Simulation summary

## ZrSSe-over-ZrSe2 heterostructure (Se-Zr-S upward) with a top-layer displacement of 7/12 along the long cell diagonal relative to AbC CaB stacking, stacking written bottom to top (capitals = anions), both layers on one strained lattice, AbC AbC at 1/3
r2SCAN+rVV10 results
remark: not checked against measurements
energy relative to AbC AbC stacking: 30.38 meV per unit cell
interlayer spacing between the facing atomic planes: 3.269 Å
electrostatic potential step (vacuum above minus below): 82.6 mV

## SnSSe(Se-Sn-S)/ZrSe2 in AbC BcA stacking, SnSSe on top and its atoms listed from the bottom, site order bottom to top, uppercase = anion, coherently strained layers
rev-vdW-DF2 results
remark: not checked against measurements; sensitive to the choice of valence shells
energy relative to AbC AbC stacking: 20.80 meV per unit cell
interlayer spacing between the facing atomic planes: 3.093 Å

## a parallel bilayer of CdI2-type ZnI2 in AbC CaB stacking, sites lettered from the bottom, anions in capitals
optB86b-vdW results
remark: not checked against measurements; sensitive to the choice of valence shells
energy relative to AbC AbC stacking: 73.42 meV per unit cell
interlayer spacing between the facing atomic planes: 4.145 Å

## SnSSe(S-Sn-Se)/PtSe2 in AbC BcA stacking, SnSSe on top and its atoms listed from the bottom, site order bottom to top, uppercase = anion, coherently strained layers
rev-vdW-DF2 results
remark: not checked against measurements; sensitive to the choice of valence shells
energy relative to AbC AbC stacking: 13.94 meV per unit cell
interlayer spacing between the facing atomic planes: 2.879 Å

## a parallel bilayer of CdI2-type ZnBr2 on ZrS2 with its upper layer shifted 1/6 of the cell's long diagonal from AbC CaB stacking, sites lettered from the bottom, anions in capitals, strained to a common lattice, AbC AbC is at 1/3
r2SCAN+rVV10 results
remark: not checked against measurements
energy relative to AbC AbC stacking: 38.70 meV per unit cell
interlayer spacing between the facing atomic planes: 3.470 Å
electrostatic potential step (vacuum above minus below): 100.7 mV

## bilayer of BiTeCl (Cl-Bi-Te from the bottom) on BiTeCl (Te-Bi-Cl from the bottom) with its upper layer shifted 5/12 of the cell's long diagonal from AbC CaB stacking, stacking letters run upward from the bottom, anion sites capitalized, AbC AbC falls at 1/3
r2SCAN+rVV10 results
remark: not checked against measurements
energy relative to AbC AbC stacking: 11.95 meV per unit cell
interlayer spacing between the facing atomic planes: 2.823 Å